Simulation summary

r2SCAN+rVV10 gives the band of the symmetric Si-C stretch of CH3 bonded to Si (mixed with the symmetric Si-O stretch of O bonded to two Si; one mode per cell) at the reacting site before the step O-SiMe3* + AlMe3 → O-AlMe2* + SiMe4 (earlier: SiMe3(NMe2) binds at O-H and loses NMe2 as HNMe2) on hydroxylated α-cristobalite SiO$_2$(101) (single silanols, 4.9 OH/nm²) (1.6 nm² cell) (remark: not checked against measurements; less sure, as it couples to atoms that were held) an I$_{IR}$ per cell (E ⊥ surface) of 5.8 km/mol.

rev-vdW-DF2 gives the band of the symmetric Ge-H stretch of GeH3 bonded to Ge (one mode per cell) at the reacting site after the step Ge2H6(g) → GeH3* + GeH3* (at the two atoms of one dimer (bare Si and bare Ge)) on otherwise H-terminated Si(001)-2×1 (2.4 nm² cell) (remark: not checked against measurements; the product may have lower forms) an I$_{IR}$ per cell (E ⊥ surface) of 52 km/mol.